Calculated properties

[DFT (r2SCAN)] rhombohedral WTeO₆ (10-11) surface in R-3, top layer a half layer of Te, then O: filled surface states above valence top = 0.87 eV, tensile surface stress averaged over directions = -1.3 N/m
[r2SCAN+rVV10] monoclinic Ba₄RhCu in P2/m: formation energy = -0.1 eV per atom
[r2SCAN+rVV10 with HSE06 band edges] trigonal CaZn₂Sb₂ in P-3m1, Zn antisite on the Sb site (Zn(Sb)), under the most favorable growth conditions for the defect: formation energy with Fermi level in mid gap = 1.61 eV
[DFT (r2SCAN)] alpha-Ge, Sn–H complex (Sn(Ge)–Hᵢ): transition level above valence band (+1/-1) = 0.24 eV
[r2SCAN+rVV10 with HSE06 band edges] NaCl-type SrS, interstitial S (Sᵢ), under the most favorable growth conditions for the defect: formation energy with Fermi level at valence band top (charge +2) = 1.17 eV, formation energy with Fermi level at valence band top (charge +1) = 1.24 eV, formation energy with Fermi level at valence band top (charge 0) = 1.64 eV, formation energy with Fermi level at valence band top (charge -2) = 8.27 eV
[DFT (r2SCAN)] La2Mn2O3Se2 in I4/mmm, (103) surface, ending in half a plane of MnO over Se: outer atoms move out from slab middle (O) = -0.40 Å, outer atoms move out from slab middle (Mn) = -0.31 Å
[DFT (r2SCAN)] La2NiAl4Ge2 in I4/mmm: magnetisation = 0.065 T, spin polarisation at Fermi level = -25 %
[r2SCAN with HSE06 band edges] monoclinic Mg₂HfO₄ in C2/m, Mg-site Li (Li(Mg)) (remark: further charges may be stable): zero phonon line (electron capture at charge 0) = 4.13 eV, relaxation energy (electron capture at charge 0) = 1.41 eV, mean phonon energy (electron capture at charge 0) = 50 meV, lower bound on the Huang Rhys factor (electron capture at charge 0) = 28.0, classical barrier to nonradiative capture (electron capture at charge 0) = 1.31 eV, emission peak if radiative (electron capture at charge 0) = 2.72 eV
[hybrid DFT (HSE06)] triclinic Cs₂Al₂O(PO₄)₂ (1-11) surface in P-1, top layer O, then O and AlO, from the bulk band edges: electron affinity = 1.6 eV
[r2SCAN with HSE06 band edges] monoclinic TiSi₂O₆ in C2/c, O-site F (F(O)), 8f position, fractional coordinates 0.14, 0.24, 0.22, synthesis conditions most favouring the defect (remark: further charges may be stable): formation energy with Fermi level in mid gap = -0.70 eV
[r2SCAN+rVV10] orthorhombic GaSnON in Pca2₁: nearest neighbours (Ga–O) = 1.89 Å, nearest neighbours (Ga–N) = 1.93 Å, nearest neighbours (Sn–O) = 2.12 Å
[hybrid DFT (HSE06)] bixbyite In2O3 in Ia-3, Zr on In's site next to Zr on In's site: net spin moment (charge +2) = 0 μB
[r2SCAN+rVV10] monoclinic C₈H₄O₄Sn (20-1) surface in C2, top layer H (out of HC), then HO (out of HCO), C, C (out of HCO), C (out of HC) and C: outer atoms move out from slab middle (H) = -0.03 Å
[DFT (r2SCAN)] Cr₀.₅Mn₀.₅As in P6₃/mmc, disordered solid solution: mean nearest neighbour distances (Cr–Cr) = 2.95 Å, mean nearest neighbour distances (Cr–Mn) = 2.94 Å, mean nearest neighbour distances (Cr–As) = 2.58 Å, mean nearest neighbour distances (Mn–Mn) = 2.92 Å, mean nearest neighbour distances (Mn–As) = 2.59 Å
[r2SCAN with HSE06 band edges] triclinic MgGe₂O₅ in P-1, Mg-site Al (Al(Mg)), under the most favorable growth conditions for the defect: formation energy with Fermi level at valence band top (charge +1) = -2.42 eV, formation energy with Fermi level at valence band top (charge 0) = 2.21 eV, formation energy with Fermi level at valence band top (charge -1) = 7.28 eV
[DFT (r2SCAN)] KNaGdTaO5 in P4/nmm, neutral Gd vacancy, Gd-rich: change of net moment = -8 μB